First-principles data

compound	symmetry	theory	result	observed
Zr₃Ga₄	Cmcm, no. 63	DFT-r2SCAN	Re εr at 633 nm wavelength 4.8; dielectric loss factor ε″ at 633 nm wavelength 20	-
Rh₃Pd	P4/mmm, no. 123	DFT-r2SCAN	average Bader volume per Rh atom 13.9 Å³; average Bader volume per Pd atom 14.4 Å³	-
HfZr₂NiPt₂Al₃	Amm2, no. 38	DFT-r2SCAN	Fermi-level DOS including spin-orbit effects 0.23 per eV per atom; spin-orbit-corrected cohesive energy E_coh 5.74 eV per atom	-
zirconium titanate (ZrTiO₄)	P2/c, no. 13	r2SCAN shifted to the HSE06 gap	index of refraction at 589 nm for light polarized 18° from the c-axis 2.26; nb(589 nm) 2.26; index of refraction at 589 nm along a principal axis tilted 25° from a 2.40	ZrTiO4 (Pbcn): refractive index 2.2 (film, at 500 nm)
La₂Pd₄GaSn₃	P4̄m2, no. 115	DFT-r2SCAN	CIELAB lightness L* 77; CIE a* -2; colour coordinate b* 18; chroma C* 18	-
Cs3La2NpTe6	C2/m	r2SCAN+rVV10	electron effective mass in a direction tilted 3 degrees from the a axis 0.46 m₀; electron effective mass along the b axis 0.58 m₀; electron effective mass at 3° from c* 0.66 m₀	-
Nb₉VO₂₅	I4̄, no. 82	r2SCAN shifted to the HSE06 gap	refractive index n (λ → ∞) 2.22; optical dielectric constant 4.92; refractive index at 589 nm 2.31; long-wavelength birefringence 0.052; birefringence Δn at 589 nm 0.057; Abbe no. 19	-
ZrAsS	Immm, no. 71	DFT-r2SCAN	nearest-neighbour spacing d(As–As) 2.42 angstrom; Zr–S nearest-neighbor distance 2.60 angstrom	-